DFT results

Li2ZrN2 (space group P-3m1), +1% uniaxial strain along [11-20] / DFT-PBEsol / calculated band-gap energy: 1.70 eV